DFT results

We ran DFT-r2SCAN on the (11-24) surface of GdZnGa (P63/mmc) and found that its workfunction is 3.5 eV. When the La₂IrCu₃ (110) surface (No. 69) is calculated with DFT-r2SCAN, the workfunction is 3.2 eV. When the InGe₂Sb (101) surface (No. 122) is calculated with DFT-PBEsol, the workfunction is 4.1 eV. When the TiV₄W (301̄) surface (No. 12) is calculated with DFT-r2SCAN, the workfunction is 3.7 eV. We ran r2SCAN+rVV10 on the (103) surface of Zr3BeP2 (Pnma) and found that its workfunction is 4.1 eV. When the Ta₃WRu (100) surface (No. 63) is calculated with DFT-r2SCAN, the workfunction is 4.7 eV. We ran DFT-r2SCAN on the Pt₂B (101̄1) surface (No. 194) and found that its workfunction is 5.3 eV. We ran DFT-r2SCAN on the (110) surface of Ta5Sn4 (I4/m) and found that its workfunction is 4.5 eV. When the MoMn₈Ni₉Al₁₈ (111̄) surface (No. 12) is calculated with DFT-r2SCAN, the workfunction is 4.7 eV. When the LaB₂C₂ (201) surface (No. 127) is calculated with DFT-r2SCAN, the workfunction is 2.6 eV. We ran DFT-r2SCAN on the LaAu₄ (110) surface (No. 139) and found that its workfunction is 4.8 eV. When the (111) surface of Fe2Ni (Cmcm) is calculated with DFT-r2SCAN, the workfunction is 4.3 eV.